Calculations on the (1 1 1) surface plane of monoclinic Ni₃GeS₄ in C2 (S termination above 3 S, from the bulk band edges) with r2SCAN yield an ionization potential (IP) of 5.91 eV.

With r2SCAN, we obtain for the (11-20) surface plane of rhombohedral SnIn₂ZnO₆ in R3 (O termination above O, O and ZnIn₂Sn, from the bulk band edges) an ionization potential (IP) of 7.74 eV.

Calculations on the (1 1 0) surface plane of cubic Ga₃Li₄Si₃O₁₂Br in P-43n (a half layer of Li₂Br termination above O, from the bulk band edges) with HSE06 yield an ionization potential (IP) of 8.59 eV.

With HSE06, we obtain for the (2 1 1) surface plane of tetragonal Cu₂BiO₄ in I4₁/a (Cu termination above O, from the bulk band edges) an ionization potential (IP) of 5.98 eV.

With r2SCAN+rVV10, we obtain for the (10-10) surface of Rb3Sb2Br9 in P-3m1 (ending in 2 Br over RbSbBr, 2 Br and RbSbBr, from the bulk band edges) an ionization potential (IP) of 5.49 eV.

Calculations on the (001) surface of SbOCl in P21/c (ending in SbO over Cl, from the bulk band edges) with HSE06 yield an ionization potential (IP) of 6.74 eV.

Calculations on the (001) surface of MgCdGe2P4 in I-4 (ending in half a plane of P over CdGe, from the bulk band edges) with HSE06 yield an ionization potential (IP) of 5.90 eV.

Calculations on the (11-1) surface of Ag2Ga2Te3S in C2 (ending in S over Ga, from the bulk band edges) with HSE06 yield an ionization potential (IP) of 5.67 eV.

With r2SCAN+U, we obtain for the (10-11) surface plane of trigonal barium nickel tantalate in P-3m1 (a half layer of NiO₂ termination above BaO, from the bulk band edges) an ionization potential (IP) of 5.64 eV.

With HSE06, we obtain for the (111) surface of Ba2CuTeO6 in P-1 (ending in Ba over O, from the bulk band edges) an ionization potential (IP) of 5.42 eV.

Calculations on the (0 1 1) surface plane of orthorhombic HgCs₃Cl₅ in Pnma (Cl termination above Cl and Hg, from the bulk band edges) with r2SCAN+rVV10 yield an ionization potential (IP) of 7.09 eV.

With HSE06, we obtain for the (21-34) surface plane of rhombohedral Bi₆TeO₁₂ in R-3 (2 O termination above 2 O and Bi₆TeO₄, from the bulk band edges) an ionization potential (IP) of 6.43 eV.